optPBE-vdW gives CaZn2GaAl (space group F222) a DOS within ~0.4 eV of E$_{F}$ of 0.355 states/eV per atom.
LDA gives Ru$_{2}$ScSi$_{2}$ (space group I4/mmm, tetragonal) a DOS within ~0.4 eV of E$_{F}$ of 0.508 states/eV per atom.
optB88-vdW gives Ti2Mo2S5Se3 (space group P3m1) (+2.25% shear strain between [11-20] and [1-100]) a DOS within ~0.4 eV of E$_{F}$ of 0.287 states/eV per atom.
rVV10 predicts that ordered FeTaTe$_{2.5}$Se$_{0.5}$ (space group Pm, monoclinic) has a DOS within ~0.4 eV of E$_{F}$ of 0.635 states/eV per atom, a spin polarization near the Fermi level of -8.57 %, a G$_{Hill}$ of 20.44 GPa, a VRH Young's modulus of 51.13 GPa, an ω$_{max}$(Γ) of the simulation cell of 261.6 cm-1 and a largest atomic spin magnetic moment of 2.149 Bohr magnetons.
r²SCAN gives InCdTi$_{10}$ (space group C2/m, monoclinic) (-3% axial strain along [100] at fixed cross-section) a DOS within ~0.4 eV of E$_{F}$ of 1.204 states/eV per atom, an elastic strain energy of 7.407 meV/atom and a uniaxial stress σ (positive in tension) of -4.467 GPa.
r²SCAN gives PtTa$_{4}$ (space group Fmmm, orthorhombic) a DOS within ~0.4 eV of E$_{F}$ of 0.950 states/eV per atom.
TM predicts that Ga$_{4}$ScLuS$_{8}$ (space group C2/m, monoclinic) has a DOS within ~0.4 eV of E$_{F}$ of 0.303 states/eV per atom.
r²SCAN predicts that PbSn$_{2}$Ba$_{6}$Ge$_{3}$ (space group C2, monoclinic) has a DOS within ~0.4 eV of E$_{F}$ of 0.397 states/eV per atom, an ω$_{max}$(Γ) of the simulation cell of 159.2 cm-1 and an enthalpy of mixing ΔH$_{mix}$ from the Amm2 end members Ba$_{2}$SnGe and Ba$_{2}$PbGe of -0.018 meV/atom.
LDA predicts that Al$_{8}$LaSc$_{3}$ (space group P3m1, trigonal) has a DOS within ~0.4 eV of E$_{F}$ of 0.626 states/eV per atom.
HSE06 predicts that Ag$_{2}$Ta (space group Cmcm, orthorhombic) has a DOS within ~0.4 eV of E$_{F}$ of 0.428 states/eV per atom, a G$_{Hill}$ of 43.48 GPa, a VRH Young's modulus of 118.3 GPa, an ω$_{max}$(Γ) of the simulation cell of 178.3 cm-1, a ν$_{VRH}$ of 0.361 and a longitudinal wave velocity of the polycrystalline aggregate of 3.974 km/s.
optPBE-vdW predicts that PdNbTa (space group P4/nmm, tetragonal) has a DOS within ~0.4 eV of E$_{F}$ of 0.788 states/eV per atom.
HISS predicts that SiGe (space group Iba2) has a DOS within ~0.4 eV of E$_{F}$ of 0.030 states/eV per atom, an ω$_{max}$(Γ) of the simulation cell of 448.5 cm-1 and a ΔH$_{mix}$ from the Ia$\bar{3}$ end members Si and Ge of 15.51 meV/atom.
HSE06 predicts that In2Al2NSb3 (space group Pmm2) has a DOS within ~0.4 eV of E$_{F}$ of 0.107 states/eV per atom.
r²SCAN gives Ga$_{2}$CuRh$_{4}$Cr (space group P4/mmm, tetragonal) (7.5 GPa) a DOS within ~0.4 eV of E$_{F}$ of 0.468 states/eV per atom, an ω$_{max}$(Γ) of the simulation cell of 294.2 cm-1 and a largest atomic spin magnetic moment of 2.624 Bohr magnetons.
SG4 predicts that Al$_{3}$Ni$_{2}$V (space group P4/mmm, tetragonal) has a DOS within ~0.4 eV of E$_{F}$ of 0.518 states/eV per atom.
LDA gives Ti3SeS5 (space group P31m) a DOS within ~0.4 eV of E$_{F}$ of 0.298 states/eV per atom.
LDA gives HgSnMgPbTe$_{4}$ (space group P2/m, monoclinic) a DOS within ~0.4 eV of E$_{F}$ of 0.305 states/eV per atom.
GGA-PBEsol gives Ni$_{6}$ZrSi$_{4}$ (space group P$\bar{6}$m2, hexagonal) (remark: doubtful: the average over energy may be far from the value at the Fermi level itself, and can even change the other way) a DOS within ~0.4 eV of E$_{F}$ of 0.499 states/eV per atom.
HSE06 gives Sn$_{4}$CuZn$_{3}$Sc$_{4}$ (space group Imm2, orthorhombic) a DOS within ~0.4 eV of E$_{F}$ of 0.330 states/eV per atom.
r²SCAN gives Zn$_{2}$AgAu$_{2}$Sr (space group C2/m, monoclinic) a DOS within ~0.4 eV of E$_{F}$ of 0.348 states/eV per atom.
r2SCAN+SOC gives TiSi$_{4}$TaC$_{6}$ (space group P3m1, trigonal) (biaxially strained by +2.4% in the (10$\bar{1}$0) plane) (remark: doubtful: the average over energy may be far from the value at the Fermi level itself, and can even change the other way) a DOS within ~0.4 eV of E$_{F}$ of 0.175 states/eV per atom.
GGA-PBEsol gives GaFeRh$_{2}$ (space group P4/mmm, tetragonal) a DOS within ~0.4 eV of E$_{F}$ of 0.752 states/eV per atom, a spin polarization near the Fermi level of -62.50 %, an ω$_{max}$(Γ) of the simulation cell of 262.8 cm-1 and a largest atomic spin magnetic moment of 3.159 Bohr magnetons.
BLYP predicts that GeSi$_{5}$C$_{5}$Sn (space group P3m1, trigonal) has a DOS within ~0.4 eV of E$_{F}$ of 0.118 states/eV per atom.
GGA-PBEsol predicts that YLa (space group P4/mmm, tetragonal) has a DOS within ~0.4 eV of E$_{F}$ of 1.451 states/eV per atom, a G$_{Hill}$ of 20.73 GPa, a VRH Young's modulus of 51.71 GPa, an ω$_{max}$(Γ) of the simulation cell of 124.7 cm-1, a ν$_{VRH}$ of 0.247 and a longitudinal wave velocity of the polycrystalline aggregate of 3.274 km/s.